First-principles data

| crystal | symmetry | system | functional | remark | result |
|---|---|---|---|---|---|
| Ti2N2O | C2/m | on the lattice of Hf2N2O | HSE06 | - | calculated bandgap energy 2.49 eV |
| SnCu<sub>4</sub> | I4/m, #87 | - | PET-MAD-S 1.6 (machine-learned potential) | without LO-TO splitting | highest optical phonon frequency at Γ 194 cm^-1 |
| Al<sub>2</sub>La<sub>3</sub> | Immm, #71 | constrained to the La<sub>3</sub>In<sub>2</sub> lattice | PBEsol | without LO-TO splitting | highest optical phonon frequency at Γ 264 cm^-1 |
| Al<sub>3</sub>PAsSb | C222<sub>1</sub>, #20 | - | r2SCAN | - | lowest zone-centre optic mode frequency (negative when imaginary) 82.09 cm^-1; lattice thermal conductivity (κ<sub>xx</sub> + κ<sub>yy</sub> + κ<sub>zz</sub>)/3 at room temperature 33.40 W/(m·K); average κ<sub>L</sub> at room temperature (isotopically pure) 33.84 W/(m·K) |
| Ga<sub>2</sub>ScY | Amm2, #38 | - | SevenNet-0 (machine-learned potential) | - | formation enthalpy -0.64 eV per atom |
| B<sub>3</sub>N<sub>2</sub>As | I-4m2, #119 | uniaxial strain ε = -1.2% along [001] | r2SCAN | - | average volume per atom 8.1 Å3/atom |
| Zn<sub>3</sub>HgCd<sub>2</sub>S<sub>6</sub> | P3m1, #156 | (10-10) plane strained biaxially by -1% | HSE06 | - | calculated minimum direct band gap 1.900 eV |
| Zn<sub>4</sub>MgSeTe<sub>4</sub> | Imm2, #44 | uniaxial strain ε = +2.4% along [001] | LDA | - | average volume per atom 27.4 Å3/atom |
| BiAlF6 | R-3 | - | optB88-vdW | - | average electron effective mass 1.01 m_e |
| Cs2MoO2S2 | C2/c | -2.4% biaxial strain in the (001) plane | B1WC | - | calculated minimum direct band gap 3.419 eV |
| Ti<sub>4</sub>CN<sub>2</sub> | I-4m2, #119 | - | rev-vdW-DF2 | - | average volume per atom 11.0 Å3/atom |
| ordered BaZn<sub>0.5</sub>Cd<sub>0.5</sub> | P4/mmm, #123 | - | PBEsol | - | average volume per atom 33.9 Å3/atom |
| Li<sub>2</sub>KP | Fm-3m, #225 | - | LDA | doubtful: it includes the strain energy of another functional's geometry | formation enthalpy -0.52 eV per atom |
| SbTeS | C2/m | - | TPSSh | - | calculated bandgap energy 0.90 eV |
| Mo<sub>5</sub>Sc | C2/m, #12 | (001) plane strained biaxially by +1.5% | r2SCAN | - | lowest zone-centre optic mode frequency (negative when imaginary) 137.3 cm^-1 |
| CuAuCa<sub>4</sub> | I422, #97 | - | HSE06 | - | average volume per atom 30.1 Å3/atom |